Calculations on the oxygen recoil atom in HfO2 (hafnium oxide) (monoclinic baddeleyite structure, axes a < b < c, β = 99°, bonded to 4 Hf, 192-atom cell at 0 K, kicked along [0.17 -1 0.28], 30° from pointing at a bonded neighbour, on a line that passes 1.1 Å from the Hf atom 1.9 Å ahead) with r²SCAN molecular dynamics (remark: this method missed its lab check in oxides; from the kinematics of one head-on collision with a free atom) yield an E_min of Xe ions to transfer Ed (any surviving defect) of 88.3 eV and a minimum incident electron energy to transfer the threshold displacement energy (any surviving defect) of 207 keV.
Calculations on the silicon recoil atom in Si (silicon) [Fd-3m, no. 227] (PKA coordinated by 4 Si, 144-atom supercell, 0 K, recoil direction [-1 0.03 0.54], 40° from the direction to a bonded neighbor, impact parameter 1.1 Å with the Si atom 3.7 Å ahead) with r²SCAN molecular dynamics (remark: not checked against measurements; the damage lies in a narrow window, as a stronger kick left none; may be too low, as the damage wasn't relaxed; from the kinematics of one head-on collision with a free atom) yield an E_min of Xe ions to transfer Ed (any surviving defect) of 40.8 eV and a minimum incident electron energy to transfer the threshold displacement energy (any surviving defect) of 245 keV.
With r²SCAN molecular dynamics, we obtain for the arsenic recoil atom in GaAs (gallium arsenide) [F-43m, no. 216] (4-fold coordinated by Ga, 144 atoms in the cell, 0 K, knock-on direction ≈3° from [110] and 33° from an outward bond vector, As atom 4.0 Å ahead and 0.2 Å off that line) (remark: not checked against measurements; from the kinematics of one head-on collision with a free atom) an E_min of Xe ions to transfer Ed (any surviving defect) of 28.1 eV and a minimum incident electron energy to transfer the threshold displacement energy (any surviving defect) of 570 keV.
With r²SCAN molecular dynamics, we obtain for the carbon recoil atom in SiC (silicon carbide) [F-43m, no. 216] (PKA coordinated by 4 Si, 184-atom supercell, 0 K, recoil direction [0.32 -0.48 1], 26° from the direction to a bonded neighbor, impact parameter 0.8 Å with the Si atom 1.7 Å ahead) (remark: not checked against measurements; from the kinematics of one head-on collision with a free atom) an E_min of Xe ions to transfer Ed (any surviving defect) of 122 eV and a minimum incident electron energy to transfer the threshold displacement energy (any surviving defect) of 175 keV.